Calculated properties

Ca₂Pd₄Sb₃As [#115] was studied in r2SCAN meta-GGA, where its electrons per atom (filled shells, As 4s) equals 1.8, its band centre from the Fermi level (filled shells, As 4s) equals -10.90 eV, its electrons per atom (filled shells, As 4p) equals 3.7 and its band centre from the Fermi level (filled shells, As 4p) equals -3.58 eV.
Within r2SCAN meta-GGA, Pb₂(BO₃)Br [#150] is found to have an electrons per atom (filled shells, Pb 6s) of 1.8, a band centre from the valence band top (filled shells, Pb 6s) of -5.59 eV, an electrons per atom (filled shells, Pb 6p) of 1.0, a band centre from the valence band top (filled shells, Pb 6p) of -2.72 eV, an electrons per atom (filled shells, B 2p) of 1.0 and a band centre from the valence band top (filled shells, B 2p) of -4.67 eV.
Mn₂TiS₄ [#12] was studied in r2SCAN meta-GGA, where its electrons per atom (filled shells, Mn 3d) equals 5.3, its band centre from the valence band top (filled shells, Mn 3d) equals -3.02 eV, its electrons per atom (filled shells, Ti 3d) equals 2.6, its band centre from the valence band top (filled shells, Ti 3d) equals -3.19 eV, its electrons per atom (filled shells, S 3p) equals 4.8 and its band centre from the valence band top (filled shells, S 3p) equals -3.50 eV.
Within r2SCAN+U+rVV10, WCl₃ (tungsten trichloride) [#1] is found to have an electrons per atom (filled shells, W 5d) of 4.5, a band centre from the valence band top (filled shells, W 5d) of -3.30 eV, an electrons per atom (filled shells, Cl 3p) of 5.3 and a band centre from the valence band top (filled shells, Cl 3p) of -3.09 eV.
KLiAgI₃ [#11] was studied in r2SCAN+rVV10, where its electrons per atom (filled shells, K 3p) equals 6.0, its band centre from the valence band top (filled shells, K 3p) equals -13.23 eV, its electrons per atom (filled shells, Ag 4d) equals 10, its band centre from the valence band top (filled shells, Ag 4d) equals -2.66 eV, its electrons per atom (filled shells, I 5p) equals 5.6 and its band centre from the valence band top (filled shells, I 5p) equals -1.67 eV.
RbCaScBr6 [P-31c] was studied in r2SCAN+rVV10, where its electrons per atom (filled shells, Rb 4p) equals 6.0, its band centre from the valence band top (filled shells, Rb 4p) equals -8.75 eV, its electrons per atom (filled shells, Sc 3d) equals 1.5, its electrons per atom (filled shells, Br 4p) equals 5.6 and its band centre from the valence band top (filled shells, Br 4p) equals -1.04 eV.
Within r2SCAN+rVV10, K4Au2SbAs [Amm2] is found to have an electrons per atom (filled shells, K 3p) of 6.0, a band centre from the valence band top (filled shells, K 3p) of -14.73 eV, an electrons per atom (filled shells, Au 5d) of 9.8, a band centre from the valence band top (filled shells, Au 5d) of -3.77 eV, an electrons per atom (filled shells, Sb 5s) of 1.7 and a band centre from the valence band top (filled shells, Sb 5s) of -8.57 eV.
Within r2SCAN meta-GGA, CaAgGa₆ [#123] is found to have an electrons per atom (filled shells, Ag 4d) of 9.6, a band centre from the Fermi level (filled shells, Ag 4d) of -6.00 eV, an electrons per atom (filled shells, Ga 4s) of 1.1, a band centre from the Fermi level (filled shells, Ga 4s) of -6.62 eV, an electrons per atom (filled shells, Ga 4p) of 2.2 and a band centre from the Fermi level (filled shells, Ga 4p) of -3.57 eV.
Within r2SCAN meta-GGA, MoGaGe [#153] is found to have an electrons per atom (filled shells, Mo 4d) of 5.5, a band centre from the Fermi level (filled shells, Mo 4d) of -2.35 eV, an electrons per atom (filled shells, Ga 4s) of 1.0, a band centre from the Fermi level (filled shells, Ga 4s) of -6.70 eV, an electrons per atom (filled shells, Ga 4p) of 2.1 and a band centre from the Fermi level (filled shells, Ga 4p) of -4.23 eV.
Within r2SCAN meta-GGA, Th₂ScB₆C₃ [#191] is found to have an electrons per atom (filled shells, Th 6d) of 2.2, a band centre from the Fermi level (filled shells, Th 6d) of -4.37 eV, an electrons per atom (filled shells, Th 5f) of 0.7, a band centre from the Fermi level (filled shells, Th 5f) of -2.17 eV, an electrons per atom (filled shells, Sc 3d) of 1.7 and a band centre from the Fermi level (filled shells, Sc 3d) of -2.98 eV.
LaMn₂Al₁₀ [#63] was studied in r2SCAN meta-GGA, where its electrons per atom (filled shells, Al 3p) equals 2.2 and its band centre from the Fermi level (filled shells, Al 3p) equals -3.93 eV.
Ni₁₂SiSb₃ [#123] was studied in r2SCAN meta-GGA, where its electrons per atom (filled shells, Sb 5p) equals 3.5 and its band centre from the Fermi level (filled shells, Sb 5p) equals -5.58 eV.
Within r2SCAN meta-GGA, Pb₃Bi₂O₈ [#12] is found to have an electrons per atom (filled shells, Bi 6p) of 1.3, a band centre from the valence band top (filled shells, Bi 6p) of -3.55 eV, an electrons per atom (filled shells, O 2p) of 4.9 and a band centre from the valence band top (filled shells, O 2p) of -2.50 eV.
CuSeF [#31] was studied in r2SCAN meta-GGA, where its electrons per atom (filled shells, Cu 3d) equals 9.5, its band centre from the Fermi level (filled shells, Cu 3d) equals -2.08 eV, its electrons per atom (filled shells, Se 4p) equals 4.1, its band centre from the Fermi level (filled shells, Se 4p) equals -3.67 eV, its electrons per atom (filled shells, F 2p) equals 5.7 and its band centre from the Fermi level (filled shells, F 2p) equals -5.14 eV.
Within r2SCAN meta-GGA, Sc₆As₃P₂S [#12] is found to have an electrons per atom (filled shells, P 3p) of 4.1, a band centre from the Fermi level (filled shells, P 3p) of -3.16 eV, an electrons per atom (filled shells, S 3p) of 4.8 and a band centre from the Fermi level (filled shells, S 3p) of -4.98 eV.
Within r2SCAN+rVV10, Cs₂U₂SnTe₆ [#12] is found to have an electrons per atom (filled shells, Cs 5p) of 6.0, a band centre from the valence band top (filled shells, Cs 5p) of -9.12 eV, an electrons per atom (filled shells, U 6d) of 2.4, an electrons per atom (filled shells, U 5f) of 2.9, a band centre from the valence band top (filled shells, U 5f) of -0.75 eV and an electrons per atom (filled shells, Sn 5s) of 1.9.
Sr₆AgAu₅ [#65] was studied in r2SCAN meta-GGA, where its electrons per atom (filled shells, Ag 4d) equals 9.9, its band centre from the Fermi level (filled shells, Ag 4d) equals -5.06 eV, its electrons per atom (filled shells, Au 5d) equals 9.9 and its band centre from the Fermi level (filled shells, Au 5d) equals -4.61 eV.
Within r2SCAN meta-GGA, Ag3PtCl2F6 [C2/m] is found to have an electrons per atom (filled shells, Ag 4d) of 9.7, a band centre from the Fermi level (filled shells, Ag 4d) of -2.05 eV, an electrons per atom (filled shells, Pt 5d) of 7.4, a band centre from the Fermi level (filled shells, Pt 5d) of -3.96 eV, an electrons per atom (filled shells, Cl 3p) of 5.5 and a band centre from the Fermi level (filled shells, Cl 3p) of -2.92 eV.
Within r2SCAN+rVV10, C₁₅H₁₄N₄O₆ [#2] is found to have an electrons per atom (filled shells, C 2p) of 2.6, a band centre from the valence band top (filled shells, C 2p) of -5.42 eV, an electrons per atom (filled shells, H 1s) of 0.6, a band centre from the valence band top (filled shells, H 1s) of -5.89 eV, an electrons per atom (filled shells, O 2p) of 4.3 and a band centre from the valence band top (filled shells, O 2p) of -4.36 eV.
LaY₄Sb₅ [#71] was studied in r2SCAN+rVV10, where its electrons per atom (filled shells, La 5d) equals 2.1, its electrons per atom (filled shells, La 4f) equals 0.2, its band centre from the Fermi level (filled shells, La 4f) equals -1.43 eV, its electrons per atom (filled shells, Y 4d) equals 1.9, its electrons per atom (filled shells, Sb 5s) equals 1.5 and its band centre from the Fermi level (filled shells, Sb 5s) equals -8.96 eV.
Rb₂GeCl₂F₄ [#12] was studied in r2SCAN meta-GGA, where its electrons per atom (filled shells, Rb 4p) equals 6.0, its band centre from the valence band top (filled shells, Rb 4p) equals -7.93 eV, its electrons per atom (filled shells, Ge 4s) equals 0.7, its band centre from the valence band top (filled shells, Ge 4s) equals -7.22 eV, its electrons per atom (filled shells, Ge 4p) equals 0.8 and its band centre from the valence band top (filled shells, Ge 4p) equals -4.07 eV.
FrNiNbO2F4 [C2] was studied in r2SCAN+U, where its electrons per atom (filled shells, F 2p) equals 5.7 and its band centre from the valence band top (filled shells, F 2p) equals -3.39 eV.
Within r2SCAN meta-GGA, Cu14AuGe [Amm2] is found to have an electrons per atom (filled shells, Ge 4p) of 3.4 and a band centre from the Fermi level (filled shells, Ge 4p) of -4.66 eV.
Within r2SCAN meta-GGA, Pa₃N₄Se [#123] is found to have an electrons per atom (filled shells, Se 4p) of 4.5 and a band centre from the Fermi level (filled shells, Se 4p) of -3.74 eV.
Cs₃Ce₂PuSe₆ [#12] was studied in r2SCAN+rVV10, where its electrons per atom (filled shells, Pu 5f) equals 5.3, its band centre from the valence band top (filled shells, Pu 5f) equals -1.12 eV, its electrons per atom (filled shells, Se 4p) equals 4.8 and its band centre from the valence band top (filled shells, Se 4p) equals -2.65 eV.
C₉H₁₁FN₂O₃ [#2] was studied in r2SCAN+rVV10, where its electrons per atom (filled shells, C 2p) equals 2.6, its band centre from the valence band top (filled shells, C 2p) equals -4.61 eV, its electrons per atom (filled shells, H 1s) equals 0.7, its band centre from the valence band top (filled shells, H 1s) equals -4.66 eV, its electrons per atom (filled shells, O 2p) equals 4.6 and its band centre from the valence band top (filled shells, O 2p) equals -3.17 eV.
MnInPuCl₆ [#163] was studied in r2SCAN+U, where its electrons per atom (filled shells, Pu 5f) equals 5.2, its band centre from the valence band top (filled shells, Pu 5f) equals -0.55 eV, its electrons per atom (filled shells, Cl 3p) equals 5.5 and its band centre from the valence band top (filled shells, Cl 3p) equals -2.84 eV.
CeGdCu2O2Se2 [P4mm] was studied in r2SCAN meta-GGA, where its electrons per atom (filled shells, Se 4p) equals 4.8 and its band centre from the valence band top (filled shells, Se 4p) equals -4.68 eV.
Within r2SCAN meta-GGA, Sc₈OsAg₂ [#12] is found to have an electrons per atom (filled shells, Sc 3d) of 1.9, a band centre from the Fermi level (filled shells, Sc 3d) of -1.30 eV, an electrons per atom (filled shells, Os 5d) of 7.2, a band centre from the Fermi level (filled shells, Os 5d) of -2.35 eV, an electrons per atom (filled shells, Ag 4d) of 9.7 and a band centre from the Fermi level (filled shells, Ag 4d) of -5.40 eV.
Na₂MnPa₂Se₆ [#12] was studied in r2SCAN+rVV10, where its electrons per atom (filled shells, Mn 3d) equals 5.3, its band centre from the valence band top (filled shells, Mn 3d) equals -3.90 eV, its electrons per atom (filled shells, Pa 6d) equals 2.4, its electrons per atom (filled shells, Pa 5f) equals 1.8, its band centre from the valence band top (filled shells, Pa 5f) equals -1.06 eV and its electrons per atom (filled shells, Se 4p) equals 4.7.
Within r2SCAN meta-GGA, alpha-zirconium monosilicide is found to have an electrons per atom (filled shells, Zr 4d) of 3.3, a band centre from the Fermi level (filled shells, Zr 4d) of -2.36 eV, an electrons per atom (filled shells, Si 3p) of 2.9 and a band centre from the Fermi level (filled shells, Si 3p) of -3.74 eV.
Within r2SCAN meta-GGA, ScPtIn5 [P4/mmm] is found to have an electrons per atom (filled shells, Sc 3d) of 2.0, a band centre from the Fermi level (filled shells, Sc 3d) of -1.99 eV, an electrons per atom (filled shells, Pt 5d) of 9.0, a band centre from the Fermi level (filled shells, Pt 5d) of -4.01 eV, an electrons per atom (filled shells, In 5s) of 1.1 and a band centre from the Fermi level (filled shells, In 5s) of -6.12 eV.